Q: What does r²SCAN give for MgMnRh2 (Fm-3m, no. 225)?
A: The E_f is -0.47 eV atom⁻¹.